uncovered (111) face of iridium, surface Ir atom (bonded to 9 Ir, and to O of the adsorbate; 0.1 Å above the adsorbate-free surface's top heavy atom; one of 3 alike) beside intact adsorbed RuO4, θ = 0.98 nm⁻²
functional: RPBE ΔSCF on r2SCAN+rVV10 geometries
remark: its lab check passed, but had no case like this; at best metastable, as a reacted form is lower
EB(Ir 4f7/2) (EF = 0, calibrated to one experimental line): 60.98 eV
Ir 4f7/2 CLS relative to the substrate component: 0.17 eV